We ran LAK on Rb2HgF4 (space group I4/mmm, #139) (at 2 GPa) and found that its conduction-band effective mass is 0.57 mₑ.
We ran DFT (PBE) on Li3ScF2Cl4 (space group I4/mmm) (remark: doubtful) and found that its conduction-band effective mass is 2.72 mₑ.
When Ca2ZrTiO6 (space group P4mm, #99) is calculated with DFT (r2SCAN) (remark: doubtful), the conduction-band effective mass is 0.93 mₑ.
We ran revPBE on YLuAl2O6 (space group P-3m1, #164) and found that its conduction-band effective mass is 0.40 mₑ.
When Na2TaNbO6 (space group Fm-3m, #225) is calculated with DFT (r2SCAN) (remark: doubtful), the conduction-band effective mass is 0.43 mₑ.
When SnGeSi2O8 (space group P3) is calculated with DFT (r2SCAN), the conduction-band effective mass is 0.64 mₑ.
When AlBN2 (space group Pmc21) (+3% uniaxial strain along [100]) is calculated with DFT (PBE) (remark: doubtful), the conduction-band effective mass is 0.50 mₑ.
We ran DFT (PBE) on KScHf2O6 (space group Pmm2, #25) and found that its conduction-band effective mass is 2.51 mₑ.
When Mg2Cd2SeTe3 (space group Amm2, #38) is calculated with DFT (r2SCAN), the conduction-band effective mass is 0.16 mₑ.
When ordered Se1.5S5.5As (space group P-1, #2) (+0.8% uniaxial strain along [001]) is calculated with PBE+D3(BJ) (remark: doubtful), the conduction-band effective mass is 0.57 mₑ.
We ran DFT (LDA) on Sr2LuNbO6 (space group P4/mmm, #123) (remark: doubtful: the gap is so narrow that the bands may be inverted) and found that its conduction-band effective mass is 0.43 mₑ.
We ran optB88-vdW on GeHf2N4 (space group Pm, #6) (remark: doubtful) and found that its conduction-band effective mass is 0.37 mₑ.
When YPbPI2 (space group P-6m2, #187) is calculated with DFT (LDA), the conduction-band effective mass is 1.07 mₑ.
We ran DFT (PBE) on ScInSi2O7 (space group C2/m, #12) and found that its conduction-band effective mass is 0.49 mₑ.
We ran DFT (LDA) on LiZnSb (space group P63mc, #186) and found that its conduction-band effective mass is 0.12 mₑ.
We ran DFT (PBE) on a sheet of Hf3TiSe8 (+0.5% uniaxial strain in its plane, at right angles to a shortest lattice vector) (remark: doubtful: the gap is so narrow that the bands may be inverted) and found that its conduction-band effective mass is 0.43 mₑ.
When an isolated sheet of ordered GeSe0.5Te0.5 is calculated with rev-vdW-DF2 (remark: doubtful), the conduction-band effective mass is 0.37 mₑ.
We ran DFT (r2SCAN) on ordered In0.5Al0.5Sb (space group P-4m2, #115) (+2.4% uniaxial strain along [001]) and found that its conduction-band effective mass is 0.06 mₑ.
When BiBr (space group C2/m) (on the lattice of BiI) is calculated with r2SCAN+D3(BJ), the conduction-band effective mass is 0.25 mₑ.
We ran GLLB-SC on an isolated sheet of W2MoS3Se3 (+1% biaxial strain in its plane) and found that its conduction-band effective mass is 0.37 mₑ.
When GaBP2 (space group P3m1) is calculated with DFT (r2SCAN), the conduction-band effective mass is 0.31 mₑ.
When ordered Ge0.25Si0.75O2 (space group C2/m, #12) (+2.4% biaxial strain in the (001) plane) is calculated with DFT (PBEsol), the conduction-band effective mass is 0.39 mₑ.
We ran GFN1-xTB (tight binding) on wurtzite BP (space group P63mc) (+0.5% biaxial strain in the (0001) plane) (remark: doubtful) and found that its conduction-band effective mass is 0.55 mₑ. Measurements on unstrained BP (zincblende, F-43m) find an electron mass of 0.67 m_e (300 K).
We ran PBE+D3(BJ) on ordered AlTe0.5Se0.5 (space group P-6m2, #187) (+1.5% shear strain between [11-20] and [0001]) (remark: doubtful) and found that its conduction-band effective mass is 0.44 mₑ.